First-principles data

Sc2PBi [R-3m], neutral O interstitial, 28-atom cell
functional: r2SCAN+D3(BJ)-ATM
near-Fermi-level density of states (DOS, window half-width ≈ 0.4 eV): 0.394 states/eV per atom

BaAuSn$_{3}$ [I4mm], palladium atom occupying a gold lattice site, 1 in 5
functional: rev-vdW-DF2
remark: doubtful: it includes the strain energy of another functional's geometry
substitution energy: -0.5 eV

ZrPdAg [P4/nmm], niobium atom occupying a zirconium lattice site, 1 in 8
functional: r2SCAN+SOC
near-Fermi-level density of states (DOS, window half-width ≈ 0.4 eV): 0.512 states/eV per atom

Ti$_{4}$IrCo [P4/mmm]
functional: PET-OMat-S (machine-learned potential)
formation energy from the elements: -0.5 eV atom⁻¹

RhCu$_{2}$ [P-3m1], cobalt atom occupying a rhodium lattice site, 1 in 9
functional: PBEsol
substitution energy: 0.1 eV

La$_{2}$Mn$_{3}$ZnGe$_{4}$ [P-4m2], neutral germanium on the manganese site (site 3 of 3), 30-atom cell
functional: PBEsol
near-Fermi-level density of states (DOS, window half-width ≈ 0.4 eV): 0.578 states/eV per atom
spin polarisation in the vicinity of the Fermi level: -26.69 %
total spin moment m$_{s}$ of the cell: 17.39 μ_B
highest spin moment of any atom: 2.872 μ_B

Pd$_{6}$Au$_{2}$Ag [C2/m], neutral vacancy on the gold sublattice, 36-atom cell
functional: r²SCAN
near-Fermi-level density of states (DOS, window half-width ≈ 0.4 eV): 1.186 states/eV per atom

Zr$_{3}$Ti$_{3}$Sn$_{2}$Si [P-62m], molybdenum atom occupying a zirconium lattice site, 1 in 9
functional: HSE06
substitution energy: 1.6 eV

ordered Na$_{0.8}$Li$_{0.2}$I(100) slab [Immm], 4.4 Å film
functional: HSE06
specific surface energy: 0.1 J/m2

PbZnSeTe [P3m1], nanosheet, 2 layers
functional: HSE06+D3
nearest-neighbor distance averaged over all atoms: 2.680 angstrom
thickness between the outermost atoms: 13.60 angstrom
mean interlayer distance: 8.008 angstrom

Ti$_{3}$Ni$_{4}$Ge$_{2}$Si$_{2}$ [C2/m], neutral interstitial hydrogen, 33-atom cell
functional: r²SCAN
maximum host-atom displacement Δr$_{max}$: 0.144 angstrom

Fe$_{5}$CoNi$_{4}$ [P4/mmm]
functional: SOGGA11
near-Fermi-level density of states (DOS, window half-width ≈ 0.4 eV): 1.188 states/eV per atom
spin polarisation in the vicinity of the Fermi level: -3.88 %
highest spin moment of any atom: 2.414 μ_B